Calculated properties

AlGa$_3$SiO$_8$ (Cm, No. 8) / r²SCAN+D3(BJ)-ATM (remark: doubtful) / hole effective mass (harmonic mean over directions): 4.044 m0
AgInSnS$_4$ (I-4, No. 82) / TASK / hole effective mass (harmonic mean over directions): 0.926 m0
In$_2$GaBSbP$_3$ (Pmm2, No. 25) / r2SCAN / hole effective mass (harmonic mean over directions): 0.191 m0 / largest normal-mode wavenumber at the simulation cell's Brillouin-zone center: 561.7 cm^-1 / ΔE$_{mix}$ vs. Pmm2 In$_2$GaBSb$_4$ and Pmm2 In$_2$GaBP$_4$: 3.425 meV/atom
Cs$_2$CaCd$_2$Te$_4$ (C2/m, No. 12) / BEEF-vdW / hole effective mass (harmonic mean over directions): 0.581 m0
Sr2La2O2Te3 (C2/m) / r²SCAN+D4 / hole effective mass (harmonic mean over directions): 0.431 m0
Zn$_6$TeS$_4$Se (Cm, No. 8) / PBEsol / hole effective mass (harmonic mean over directions): 0.371 m0 / VRH shear modulus G: 30.93 GPa / aggregate Young's modulus Y (VRH): 80.88 GPa / VRH Poisson's ratio: 0.308 / longitudinal sound speed in the polycrystalline material: 4.820 km/s
CsRbPb2I6 (Pmn21) / PBEsol / hole effective mass (harmonic mean over directions): 0.757 m0 / VRH shear modulus G: 6.38 GPa / aggregate Young's modulus Y (VRH): 16.52 GPa / largest normal-mode wavenumber at the simulation cell's Brillouin-zone center: 117.2 cm^-1 / ΔE$_{mix}$ vs. Pnma CsPbI$_3$ and Pnma RbPbI$_3$: -0.228 meV/atom / VRH Poisson's ratio: 0.295
ZnSnO3 (C2/m) / mBEEF (remark: doubtful) / hole effective mass (harmonic mean over directions): 3.099 m0
CsAsTe$_2$ (R3m, No. 160) / LDA / hole effective mass (harmonic mean over directions): 0.814 m0
lithium hexafluorotitanate (Fm-3m, No. 225) / PBEsol (remark: doubtful) / hole effective mass (harmonic mean over directions): 3.108 m0
Ba2YSbO6 (R-3) / HSE06 (remark: doubtful) / hole effective mass (harmonic mean over directions): 1.346 m0
SrCu$_2$Te$_2$ (I4/mmm, No. 139) / optPBE-vdW / hole effective mass (harmonic mean over directions): 0.473 m0
LaLu$_3$Te$_4$F$_4$ (Imm2, No. 44) / r²SCAN+D3(BJ)-ATM / hole effective mass (harmonic mean over directions): 0.432 m0
In$_4$Ga$_3$AlAs$_8$ (P-4m2, No. 115) / r2SCAN / hole effective mass (harmonic mean over directions): 0.089 m0
CdPbTe$_2$ (R3m, No. 160) / PBEsol / hole effective mass (harmonic mean over directions): 0.493 m0
RbYLuF$_7$ (Amm2, No. 38) / r2SCAN (remark: doubtful) / hole effective mass (harmonic mean over directions): 6.769 m0
K$_2$H$_6$GeO$_6$ (R-3, No. 148) / r2SCAN (remark: doubtful) / hole effective mass (harmonic mean over directions): 5.181 m0
BaSrTe$_2$O$_6$ (R-3, No. 148) / r²SCAN+D4 / hole effective mass (harmonic mean over directions): 2.140 m0
half-Heusler HfIrSb (F-43m) / AK13 / hole effective mass (harmonic mean over directions): 0.282 m0
ScIn$_5$N$_6$ (P-4m2, No. 115) / TASK / hole effective mass (harmonic mean over directions): 0.575 m0
Na$_4$OCl$_2$ (I4/mmm, No. 139) / N12 (remark: doubtful) / hole effective mass (harmonic mean over directions): 2.961 m0
Al$_3$BN$_2$P$_2$ (P-4m2, No. 115) / WC (remark: doubtful: the gap is so narrow that the bands may be inverted) / hole effective mass (harmonic mean over directions): 0.427 m0
LiMg$_2$AlSe$_4$ (I-4, No. 82) / PBEsol (remark: doubtful) / hole effective mass (harmonic mean over directions): 0.583 m0
Cs3RbAg2Bi2 (Pm) / r²SCAN+rVV10 / hole effective mass (harmonic mean over directions): 1.769 m0
CdTiN$_2$ (R-3m, No. 166) / MVS / hole effective mass (harmonic mean over directions): 0.344 m0
Pb$_2$ZnSSe$_2$ (Imm2, No. 44) / HLE16 / hole effective mass (harmonic mean over directions): 0.970 m0
Mg$_2$Cd$_2$Hg$_2$TeS$_5$ (C2, No. 5) / PBEsol / hole effective mass (harmonic mean over directions): 0.278 m0 / VRH shear modulus G: 15.72 GPa / aggregate Young's modulus Y (VRH): 43.03 GPa / largest normal-mode wavenumber at the simulation cell's Brillouin-zone center: 335.0 cm^-1 / ΔE$_{mix}$ vs. Imm2 MgCdHgS$_3$ and Imm2 MgCdHgTe$_3$: 22.34 meV/atom / VRH Poisson's ratio: 0.368
RaAl$_2$H$_6$ (R3m, No. 160) / PBEsol / hole effective mass (harmonic mean over directions): 0.951 m0
Sb3AsN4O4 (P1) / LDA / hole effective mass (harmonic mean over directions): 2.211 m0
MnMg3Se4 (P-42m) / HISS (remark: doubtful) / hole effective mass (harmonic mean over directions): 0.747 m0
InAl2GaBAs5 (Cm) / r2SCAN / hole effective mass (harmonic mean over directions): 0.192 m0 / largest normal-mode wavenumber at the simulation cell's Brillouin-zone center: 585.8 cm^-1 / ΔE$_{mix}$ vs. Imm2 InAl$_2$B$_2$As$_5$ and Imm2 InAl$_2$Ga$_2$As$_5$: 16.24 meV/atom
CsAlSeS (Ama2, No. 40) / r2SCAN (remark: doubtful) / hole effective mass (harmonic mean over directions): 2.940 m0